Calculated properties

With MACE-MPA-0 (machine-learned potential), we obtain for Sn2Se2S (space group Pm, no. 6) (remark: doubtful: it includes the strain energy of another functional's geometry) an energy of mixing from Sn2Se3 and Sn2S3 in the R-3m structure of 2.325 meV/atom.
With HSE12s, we obtain for Sn4Se3S3 (space group P2/m, no. 10) (remark: doubtful: it includes the strain energy of another functional's geometry) an energy of mixing from Sn2Se3 and Sn2S3 in the R-3m structure of 8.015 meV/atom.